First-principles data

HSE06 predicts that Ag2InSn3Zr2 (space group Fmmm) has a density of states within about 0.4 eV of the Fermi level of 0.376 states/eV per atom and an energy of mixing from ZrAgIn2 and ZrAgSn2 in the P4/mmm structure of -8.435 meV/atom.